Computed values

| Formula | Space group | Theory | Average imaginary part of the interband relative permittivity (800–2500 nm) |
|---|---|---|---|
| YbMgGe | Pnma | r2SCAN | 15 |